compound; method; remark; result
the gas-phase ligand exchange SiBr4 + SiH(CH3)3 → SiHBr3 + SiBr(CH3)3; ωB97M-V//ωB97X-D3(BJ); not checked against measurements; "enthalpy change from reactants to products at 298 K -32.0 kJ/mol; Gibbs free energy change for the reaction at 100 °C and 1 bar -38.0 kJ/mol; Gibbs free energy change for the reaction at 200 °C and 1 bar -39.9 kJ/mol; Gibbs free energy change for the reaction at 300 °C and 1 bar -42.0 kJ/mol; Gibbs free energy change for the reaction at 400 °C and 1 bar -44.0 kJ/mol"
ligand-exchange pathway from BH2Br + AlH3 to BH3 + AlH2Br in the gas phase; PW6B95-D3(BJ)//ωB97X-D3(BJ); not checked against measurements; enthalpy change from reactants to products at 298 K -70.9 kJ/mol
the gas-phase oxidative addition NbHCp2 + HCl → NbH2Cp2Cl; ωB97M-V//ωB97X-D3(BJ); "this method missed its lab check on transition metals' reaction enthalpies; the path may end in a higher isomer of the product"; "enthalpy change from reactants to products at 298 K -148.8 kJ/mol; Gibbs free energy change for the reaction at 100 °C and 1 bar -87.3 kJ/mol; Gibbs free energy change for the reaction at 200 °C and 1 bar -70.7 kJ/mol; Gibbs free energy change for the reaction at 300 °C and 1 bar -54.0 kJ/mol; Gibbs free energy change for the reaction at 400 °C and 1 bar -37.5 kJ/mol"
the gas-phase ligand exchange CrO2Cl2 + SiH2I2 → CrO2ClI + SiH2ClI; PW6B95-D3(BJ)//ωB97X-D3(BJ); not checked against measurements; enthalpy change from reactants to products at 298 K -27.0 kJ/mol